- hexagonal B2CaO4 in P63, #173: LDA net magnetization 0.0 μ_B/atom
- rhombohedral copper tungsten oxide (Cu6WO12) in R-3, #148: r²SCAN modulus of rigidity (G) 41 GPa, Young's modulus 104 GPa
- tetragonal strontium bismuth fluoride (Sr2BiF2) in I4/mmm, #139: r²SCAN+rVV10 modulus of rigidity (G) 24 GPa, Young's modulus 62 GPa
- kesterite Cu2S4SiZn in I-4, #82: an optimally tuned hybrid (PBE-based, with a spin-orbit correction) computed energy difference ΔE_g between the smallest direct and fundamental band gaps using the optimally tuned (OT) hybrid 0.00 eV
- Hf2MoTe2 in I4/mmm: optB86b-vdW E_f -0.5 eV per atom
- rhombohedral bismuth iridium telluride (Bi2Ir2Te3) in R-3m, #166: r²SCAN+D4 E_f 0.0 eV per atom
- orthorhombic CsMn2Sn2Te8Tl3 in P222, #16: r²SCAN+rVV10 highest magnetic moment on any atom 4.43 Bohr magnetons, saturation magnetisation μ_0M_s 0.00 T, ferromagnetic stabilization energy relative to the lowest competing magnetic order -16 meV per magnetic atom
- Bi2AsS2 in C2/m: HSE computed VBM–CBM gap 0.6 eV
- rhombohedral ordered Cd0.8Zn0.2Te in R3m, #160: HSE06+D3 E_f -0.5 eV per atom
- tetragonal iron germanide (FeGe2) in I4/mcm, #140: r²SCAN E_f 0.1 eV per atom
- monoclinic ErLuO4 in Cm, #8: r²SCAN modulus of rigidity (G) 73 GPa, Young's modulus 193 GPa
- In5AsSe9 in P63cm: r²SCAN+rVV10 volume per atom 25 Å3/atom
- hexagonal intermetallic BaHg5 in P6/mmm, #191: r²SCAN E_f -0.3 eV per atom
- trigonal barium aluminum oxide (Ba8Al16O31) in P312, #149: r²SCAN ρ 4.06 g/cc, energy above the convex hull of competing phases 15 meV per atom, E_coh 6.21 eV per atom
- zinc-blende AsB, carriers: both: a model fitted to full electron-phonon transport (PBEsol, on bands fitted to HSE06's, with spin-orbit coupling) maximum n-type power factor (direction-averaged, from a model fitted to full matrix elements) 180 μW/(cm K²), optimised power factor S²σ for hole doping (directional mean, model calibrated on full matrix elements) 100 μW/(cm K²)
- cubic lead platinum oxide (PbPt6O8) in Pm-3, #200: r²SCAN, harmonic lowest Γ-point optical phonon frequency (r2SCAN, negative if imaginary) 94 1/cm, highest Γ-point phonon frequency without LO-TO splitting (r2SCAN) 632 1/cm, DFT (r2SCAN) frequency of the lowest-lying period-doubling lattice mode (imaginary taken as negative) 41 1/cm, phonon ω_min (r2SCAN, negative if imaginary, else 0) 0 1/cm, r²SCAN maximum phonon frequency ω_max 639 1/cm, average phonon frequency (r2SCAN) 325 1/cm
- orthorhombic As2Be8GeSe7Si2 in Pmn21, #31: r²SCAN net magnetization 0.0 μ_B/atom
- wurtzite CdS in P63mc, #186, temperature: 300: Boltzmann equation in the hybrid HSE06 orientationally averaged κ_ph at T = 300 K from the BTE with HSE06 force constants 16.74 W m-1 K-1, κ_L along the lowest-κ direction at 300 K (HSE06, BTE) 16.23 W m-1 K-1, ratio of κ_L along the most conductive direction to that along the least conductive at 300 K (Boltzmann transport, HSE06) 1.09, average phonon linewidth as a percentage of frequency at 300 K from a BTE calculation at the HSE06 level 0.67 %, relative coherence contribution to the lattice thermal conductivity at 300 K (BTE, HSE06) 0.22 % [measured: thermal conductivity 15.9 W/(m K) (287 K)]
- CsPbAs in P63mc: r²SCAN+rVV10 net magnetization 0.0 μ_B/atom
- rhombohedral Fe2KO6Sb in R-3, #148, temperature: 300: Boltzmann equation in r²SCAN+U (remark: without scattering by spins) average lattice thermal conductivity at 300 K from the Boltzmann transport equation with r2SCAN+U 5.56 W m-1 K-1, lowest directional κ_L at 300 K (r²SCAN+U) 1.39 W m-1 K-1, lattice thermal conductivity anisotropy κ_max/κ_min at 300 K (r2SCAN+U) 5.5
- monoclinic mercury molybdenum selenide (HgMo3Se6) in C2/m, #12: r²SCAN+rVV10 computed minimum direct energy gap 1.14 eV
- tetragonal CdLi5NbRh4Sc4Sn5 in I-4, #82: r²SCANh computed minimum direct energy gap 0.99 eV, computed SOC-corrected band gap 0.89 eV, ρ 6.88 g/cc, energy above the convex hull of competing phases 102 meV per atom
- Pb7Bi4Te13 in P-1, temperature: 600, bands: hse06, carriers: electrons, doping: 19: AMSET without the carriers' screening of phonons (r²SCAN's bands fitted to HSE06's, with spin-orbit coupling) POP share of the total electron scattering rate at 600 K (pure crystal) 90 %, 1/τ_POP (electrons, pure crystal, 600 K) 83.3 per ps, AMSET thermopower at n = 10¹⁹ cm⁻³ and T = 600 K -281 uV/K
- rhombohedral ordered Sb2Se2.5S0.5 in R-3m, #166, (0001) face: r²SCAN+rVV10 surface formation energy 0.2 J/m2